{"compound": "Si₀.₅Ge₀.₅(100)-2×1 capped with one H per dimer atom", "system": "etch step (*Si)GeF3 + HF(g) → *SiH + GeF4(g) (HF breaking the last Ge-Si back bond; once the site has reacted with 2 HF), Ge site, starting bonds (Å): F 1.72, F 1.74, F 1.74, Si 2.39, cell 1.22 nm²", "method": "r²SCAN+rVV10", "remark": "one random arrangement of the alloy", "r(Ge-F) at the TS, bond formed [Å]": 1.99, "r(Si-H) at the TS, bond formed [Å]": 1.75, "r(F-H) at the TS, bond broken [Å]": 1.34, "r(Ge-Si) at the TS, bond broken [Å]": 2.68, "ν_imag of the transition state (lower bound) [cm-1]": 1004}